Formula	Symmetry	Method	Result
PuYNaBr₆	P-31c	r2SCAN+U	formation energy -1.98 eV/atom
FrMoS₂O₈	P-3	r2SCAN+U shifted to the HSE06 gap	onset of direct absorption at 1 per μm 4.76 eV; calculated onset above band gap 0.81 eV; onset of direct absorption at 10 per μm 6.17 eV; direct absorption at 589 nm 0.00 per μm; efficiency of an ideal solar cell 0.5 μm thick by direct absorption 0.0 %
δ-InNi	-	r2SCAN	states at the Fermi level 0.43 per eV per atom
La₂OBr₃	C2/m	r2SCAN+rVV10	electron mass (at 11° from a) 4.1 m_e; electron mass (along b) 4.5 m_e; electron mass (at 11° from the normal to the ab plane) 9.7 m_e
LaSrKCl₆	P-31c	r2SCAN+rVV10	volume 33.4 Å³/atom
Pt₄RhRu	P4/mmm	r2SCAN	sizes of spin moments (with spin-orbit coupling, Rh) 0.97 μB
Mg₂YLa	P4/mmm	r2SCAN	wavelength (dip in reflectance) 500 nm; reflectance (dip in reflectance) 52 %
Al₃In₄MgSr₂	P-4m2	r2SCAN	interband ε2 (0.5 eV) 33; interband ε2 (0.75 eV) 20; interband ε2 (1 eV) 16; interband ε2 (1.25 eV) 24; interband ε2 (1.5 eV) 23; interband ε2 (2 eV) 33
Ni₅Lu	P6/mmm	r2SCAN	log moment slope with log volume 1.25; hydrostatic bulk modulus 172 GPa
MgPd5Pt6	Immm	r2SCAN	states at the Fermi level per eV per atom of its element (Pd 4d) 1.42; states at the Fermi level per eV per atom of its element (Pt 5d) 1.61
PaThN₃	Pnma	r2SCAN	hole mass (along c) 0.78 m_e; hole mass (along a) 0.96 m_e; hole mass (along b) 2.4 m_e
KRbF₃	Imma	r2SCAN	energy above hull 35 meV/atom; cohesive energy 3.21 eV/atom; density 2.82 g/cm³
PdMnSr₂O₆	R-3m	r2SCAN+U	mean Bader charge (Sr) 1.66 e; mean Bader charge (Mn) 1.98 e; mean Bader charge (Pd) 1.46 e; mean Bader charge (O) -1.13 e
C15H12O5	P-1	r2SCAN+rVV10	formation energy -0.26 eV/atom
PdLiF₃	Immm	r2SCAN	net magnetic moment 0.00 μB/atom
C₁₈H₁₇Cl₂NO₅	P1	r2SCAN+rVV10 shifted to the HSE06 gap	calculated onset above band gap 1.05 eV; onset of direct absorption at 10 per μm 3.90 eV; direct absorption at 589 nm 0.00 per μm; efficiency of an ideal solar cell 0.5 μm thick by direct absorption 1.9 %